(10-10)-oriented Sc2RuAl3 surface (P6_3/mmc) | r2SCAN meta-GGA | work function: 3.48 eV
(110)-oriented La3BiTe2 surface (Cmmm) | r2SCAN meta-GGA | work function: 2.74 eV
ScReAl (Imma), (121) surface | r2SCAN meta-GGA | work function: 3.96 eV
(110)-oriented Pt5Ge surface (C2/m) | r2SCAN meta-GGA | work function: 5.41 eV